{"formula": "bare Ru(0001) slab", "case": "H2O adsorbed on a full inhibitor layer of methanethiol (bound by MeSH → CH3S* + ½ H2; 6.3 per nm²), supercell area of 1.57 nm²", "xc": "transition-state theory on rev-vdW-DF2//r²SCAN+rVV10", "remark": "r2SCAN+rVV10 missed its lab check on layers' densities and losses", "activation energy for molecular desorption from the Arrhenius equation at 250 °C [eV]": 0.36, "log10 of the rate constant for non-dissociative desorption in s⁻¹ at 150 °C": 10.9, "log10 of the rate constant for non-dissociative desorption in s⁻¹ at 250 °C": 11.8, "log10 of the rate constant for non-dissociative desorption in s⁻¹ at 350 °C": 12.3, "log10 of the rate constant for non-dissociative desorption in s⁻¹ at 450 °C": 12.7}
{"formula": "bare TiN(100) slab", "case": "reaction MoO2Cl2 → MoO2Cl* + Cl* at a full inhibitor layer of benzaldehyde (bound by benzaldehyde → benzaldehyde*; 2.2 per nm²), less one molecule per cell,, supercell area of 1.78 nm²", "xc": "rev-vdW-DF2//r²SCAN+rVV10", "remark": "not checked against measurements", "ETS relative to the separated reactants [eV]": -3.04, "activation barrier relative to the adsorbed state [eV]": 1.01, "increase in TS energy caused by the inhibitor, relative to the uninhibited surface, each at its best site [eV]": 0.21, "reaction energy before product desorption, relative to the separated reactants [eV]": -3.21}
{"formula": "amino-functionalized HfO2(001) (monoclinic phase, μ-NH2 coverage 3.8/nm², μ-OH coverage 3.8/nm²)", "case": "HfCl4 adsorbed on a full inhibitor layer of butanethiol (bound by BuSH + NH2* → C4H9S* + NH3; 3.8 per nm²), supercell area of 1.06 nm²", "xc": "r²SCAN+rVV10", "remark": "the slab has a lower form", "closest approach of the molecule's Hf to any inhibitor H atom [Å]": 3.31, "Hf height of the precursor above the pristine layer's top heavy atom [Å]": 2.7, "net Bader charge of the adsorbed molecule [e]": 0.01}
{"formula": "amorphous Al2O3 with 7.2×10¹⁴ OH/cm²", "case": "reaction acetone → acetone* (bound by its C and its O, with one of the surface's OH pulled off it and onto the C in the product's settled form), supercell area of 1.11 nm²", "xc": "rev-vdW-DF2//r²SCAN+rVV10", "remark": "r2SCAN+rVV10 missed its lab check on barriers; a lower path may exist; includes a surface proton's move; one patch of a glass that a learned potential made; the slab has a lower form", "activation barrier relative to the adsorbed state [eV]": 1.11}